First-principles data

With PBE0, we obtain for a neutral V_Se center (site 2 of 2) in ordered ZnS0.5Se0.5 (R3m) (32-atom cell) a calculated largest energy gap near the Fermi level of 2.873 eV and a calculated energy of the lowest unoccupied state relative to the highest occupied state of 2.873 eV.
With PBE0@PBE, we obtain for the (010) surface of fergusonite YNbO4 (C2/c) (16.6 Å film) a CBM depth below vacuum of 2.63 eV.
With r2SCAN meta-GGA, we obtain for the (1 1 0) SrCu2N2 surface (P2/m) (7.5 Å film) a density of states within about 0.2 eV of the Fermi energy of 0.561 states/eV per atom.
With GGA-PBE, we obtain for the (0 1 0) ordered NbAs0.5P0.5 surface (Imm2) (8.6 Å film) a density of states within about 0.2 eV of the Fermi energy of 0.745 states/eV per atom.
Calculations on the (1 0 0) KLaTi2O6 surface (I-42m) (10.9 Å film) with r²SCAN+rVV10 yield a calculated minimum direct band gap of 2.803 eV.
With DFT-LDA, we obtain for Mg substituting for Bi (6-fold site) in LaBi2FeO6 (R3) (1 in 8) a calculated energy of the lowest unoccupied state relative to the highest occupied state of 0.000 eV.
Calculations on LuYTa2O8 (C2) with r2SCAN meta-GGA yield an a-axis lattice constant of 6.953 Å, a b lattice parameter of 10.90 Å, a cell parameter along the c axis of 5.042 Å and a lattice parameter β (conventional cell) of 130.8 degrees.
With GGA-PBE, we obtain for the (11-20) surface of HfNbC2 (R-3m) (8.0 Å film) an average nearest-neighbor distance ⟨d_NN⟩ of 2.174 Å, a distance between the top and bottom atomic planes of the slab of 6.362 Å and a shortest interatomic contact of 2.086 Å.
With revPBE+D3(BJ), we obtain for a (010)-oriented film of MgZn2S3 (about 12 Å thick ({110} on the underlying cubic axes), with Te for the outermost S) a calculated minimum direct band gap of 1.365 eV.
With SevenNet-0 (machine-learned potential), we obtain for Ge2Sb2Se2Te3 (Cm) a mean atomic volume of 31.0 Å3/atom.
With PBE+D3(BJ), we obtain for TaSnSe4 (P-3m1) a density of states within about 0.4 eV of the Fermi energy of 0.314 states/eV per atom.
Calculations on the (10-10) face of PdSe (palladium(II) selenide) (P63/mmc) (13.3 Å film) with MACE-MPA-0 (machine-learned potential) yield an E_surf of 0.37 J/m^2.
Calculations on an As_Te center in trigonal tellurium (1 in 27) with PET-MAD-S 1.6 (machine-learned potential) yield a substitution energy of 0.42 eV.
Calculations on HfNbZrTiO8 (Pm) with MACE-MPA-0 (machine-learned potential) yield a G_Hill of 45.96 GPa, a VRH-averaged elastic modulus E of 124.0 GPa, a highest Γ-point phonon frequency of the simulation cell of 637.9 cm^-1, a ΔE_mix vs. Pm Hf2ZrTiO8 and Pm Nb2ZrTiO8 of -21.94 meV atom⁻¹, an isotropic Poisson ratio (VRH) of 0.349 and a longitudinal acoustic velocity (polycrystalline average) of 5.491 km/s.
Calculations on the (110) surface of CdO (Fm-3m) (5.0 Å film) with GGA-PBEsol yield an average nearest-neighbor distance ⟨d_NN⟩ of 2.299 Å, a distance between the top and bottom atomic planes of the slab of 3.201 Å and a shortest interatomic contact of 2.289 Å.
Calculations on the (010) surface of SnSi3 (Fmm2) (9.6 Å film, hydrogen-capped) with optB88-vdW yield a calculated minimum direct band gap of 1.066 eV.
With PBE+D3(BJ), we obtain for the (0 1 0) PbSn3O8 surface (Cmmm) (10.4 Å film) a CBM depth below vacuum of 6.96 eV.
Calculations on the (111) surface of Co3Au (Pm-3m) (6.3 Å film) with GGA-PBE (remark: doubtful: it includes the strain energy of another functional's geometry) yield an E_surf of 1.79 J/m^2.
With GGA-PBE, we obtain for a Mg_In center in Ag6InSn (Pmm2) (1 in 4) a substitution energy of -0.75 eV.
With GGA-PBEsol, we obtain for the (1 0 0) AuCuSn8 surface (C222) (9.7 Å film) an average nearest-neighbor distance ⟨d_NN⟩ of 2.697 Å, a distance between the top and bottom atomic planes of the slab of 8.730 Å and a shortest interatomic contact of 2.633 Å.
With LAK, we obtain for Pb2GeSi3C6 (P31m) a harmonic average of the effective mass of holes over crystal directions of 0.430 mₑ.
Calculations on a Bi_Sn center in C15b MgCu4Sn (1 in 4) with GGA-PBE yield a substitution energy of 0.57 eV.
Calculations on Sr3CdIrO6 (R-3c) with DFT-LDA (remark: doubtful) yield a density of states within about 0.4 eV of the Fermi energy of 0.365 states/eV per atom and an electron spin polarization in an energy window around E_F of -26.66 %.
With SCAN, we obtain for the (11-20) CsVBr3 surface (P63/mmc) (7.5 Å film) (remark: not the ground state) a total magnetic moment per atom of 0.60 Bohr magnetons per atom.
With GGA-PBE, we obtain for In3Ga2P5 (Imm2) a mean atomic volume of 24.1 Å3/atom.
With GGA-PBEsol, we obtain for AgCu2Sn (Cmcm) an a-axis lattice constant of 5.835 Å, a b lattice parameter of 9.571 Å, a cell parameter along the c axis of 4.390 Å, a mass density of 9.583 g/cm3, an average nearest-neighbor distance ⟨d_NN⟩ of 2.678 Å and a shortest interatomic contact of 2.662 Å.
Calculations on the (1 1 0) MoFePtNi surface (P4mm) (3.8 Å film) with GGA-PBE yield a density of states within about 0.2 eV of the Fermi energy of 0.972 states/eV per atom, an electron spin polarization in an energy window around E_F of -40.08 % and a largest local magnetic moment (spin contribution) of 3.010 μB.
Calculations on a neutral V_Ba center in tetragonal BTO (30-atom cell) with GGA-PBE (remark: doubtful) yield a net spin magnetisation per cell of 0.257 μB and a largest local magnetic moment (spin contribution) of 0.082 μB.
With r2SCAN meta-GGA, we obtain for a Sn_P center in CsH2PO4 (CDP) (P21) (25% Sn) an a-axis lattice constant of 4.995 Å, a b lattice parameter of 6.548 Å, a cell parameter along the c axis of 8.045 Å, an avg. dopant–NN distance (4 neighbors) of 1.948 Å and a change in cell volume per atom of 8.098 %.
Calculations on HfZr2N4 (I-42d) with GGA-PBEsol yield a low-frequency dielectric constant of 17.2.
With GGA-PBE, we obtain for the (0 1 0) Si2GeN4 surface (P21/m) (4.4 Å film) an ionization potential of 5.87 eV.
Calculations on a (110) film of InAs (about 9 Å thick) with PBE+D3(BJ) yield a CBM depth below vacuum of 4.00 eV.